Q: What does HSE06 give for Te at the O position (Te_O) in m-hafnium oxide (oxygen site having 3 hafnium neighbours, mean distance 2.08 Å, excess of spin-up over spin-down worth 1 μB at charge +1 and 0 μB at charge 0) (remark: it has rearranged away from the named sites; one charge is never the lowest (negative U); the host also self-traps holes; such values missed their lab check)?
A: The emission bandwidth at 0 K for hole capture by a center of charge 0 is 0.45 eV.